Computed values

compound; symmetry; case; method; transition level above valence band (0/-1) [eV]; transition level below conduction band (0/-1) [eV]
tetragonal Ag2BaO2; I4_1/amd, No. 141; substitutional potassium impurity at the barium site (K_Ba); r2SCAN with HSE06 band edges; 0.06; 3.00